Calculated properties

Task: estimate the DFT (r2SCAN) result for MoMn7Sb4 (P4mm, No. 99).
Answer: volume 18.6 Å³ per atom

Q: What does DFT (r2SCAN) give for the (001) surface of Ta5WCrC5 (I4mm) (no spin)?
A: The surface energy is 1.71 J/m².

Q: What does RPA, on RPBE's structures give for the (111) surface of NiB (Cmcm) (sites: 2)?
A: The adsorption energy of H in the RPA is -0.28 eV, the adsorption energy of CO in the RPA is -0.71 eV and the adsorption energy of H less that of CO in the RPA is 0.44 eV.

Task: estimate the BEEF-vdW, on RPBE's structures result for the Pt4Te7(0001) surface (P3m1, No. 156) (slab: large).
Answer: adsorption energy of OH by BEEF-vdW 0.53 eV, adsorption energy of OOH by BEEF-vdW 3.54 eV and adsorption energy of OH less that of OOH by BEEF-vdW -3.00 eV

Q: What does DFT (r2SCAN) give for NaCaHO (Pm)?
A: The shear modulus is 42 GPa and the Young's modulus is 101 GPa.

Task: estimate the r2SCAN+rVV10 result for the (112) surface of Re2OsGeAs6 (I4/mmm).
Answer: surface energy 1.03 J/m²

Q: What does evGW0 from r2SCAN give for Hg3(BO3)2 (R-3c)?
A: The least direct gap by evGW0 is 5.17 eV.

Task: estimate the r2SCAN+rVV10 result for uzonite (As4S5).
Answer: formation energy -0.16 eV per atom

Q: What does r2SCAN+rVV10 give for the Ba2Sn2Bi(041) surface (Cmmm, No. 65)?
A: The work function is 2.96 eV.

Task: estimate the DFT (r2SCAN) result for monoclinic Nb12O29 (remark: the magnetic order is undecided).
Answer: largest atomic moment 0.10 μB, magnetisation 0.03 T, size of the spin polarisation at Fermi level 57 % and lead of parallel spins over the best other order 7 meV per magnetic atom

Q: What does DFT-PBEsol give for the Ti5Ga2(105) surface (Imma, No. 74)?
A: The work function is 3.98 eV.

Q: What does hybrid DFT (HSE06) give for Zn4PS2Cl (I-4, No. 82)?
A: The volume is 21.1 Å³ per atom.

Task: estimate the DFT (r2SCAN) result for LuHfCuAl3 (R3m, No. 160).
Answer: bulk modulus 112 GPa

Q: What does r2SCAN+rVV10 give for Ca9Bi2Te6 (Cmc21, No. 36)?
A: The bulk modulus is 37 GPa.

Q: What does hybrid DFT (HSE06) give for La2Zn2SbAsO2 (P4mm)?
A: The magnetic moment is 0.00 μB per atom.

Task: estimate the the study of adsorption in BEEF-vdW (on RPBE's structures) result for the IrPd14Ge5Te6(001) surface (Cm, No. 8) (slab: large).
Answer: spread of the adsorption energy of H over BEEF-vdW's ensemble 0.09 eV, spread of the adsorption energy of S over BEEF-vdW's ensemble 0.17 eV and spread of the adsorption energy of H less that of S over BEEF-vdW's ensemble 0.21 eV

Q: What does hybrid DFT (HSE06) give for Ca6MnO8 (Fm-3m, No. 225) (remark: the magnetic order is undecided)?
A: The largest atomic moment is 2.76 μB, the magnetisation is 0.00 T and the lead of parallel spins over the best other order is -1 meV per magnetic atom.

Task: estimate the DFT (r2SCAN) result for KMoO3 (Pm-3m, No. 221).
Answer: shear modulus 130 GPa and Young's modulus 324 GPa

Task: estimate the r2SCAN+rVV10 result for the (11-20) surface of 4H-InAs (P63mc).
Answer: surface energy 0.66 J/m²
When InAs (F-43m) is measured, the surface energy is 0.43 J/m² (single crystal, (110) face, indentation).

Q: What does DFT (r2SCAN) give for the Rh2Ge3Te3(0001) surface (R-3, No. 148)?
A: The surface energy is 0.85 J/m².

Task: estimate the HSE06, as a correction to r2SCAN+rVV10 result for the BaGe(BO3)2(10-14) surface (R-3, No. 148).
Answer: ionisation energy by HSE06 7.76 eV and electron affinity by HSE06 1.60 eV

Task: estimate the DFT (r2SCAN) result for Ti2Ni3Sb3 (Imm2).
Answer: formation energy -0.54 eV per atom

Task: estimate the DFT (r2SCAN) result for MgCdSi2P4 (I-4, No. 82).
Answer: bulk modulus 81 GPa

Task: estimate the DFT (r2SCAN) result for Sr2GaRuO6 (I4/m, No. 87).
Answer: volume 11.8 Å³ per atom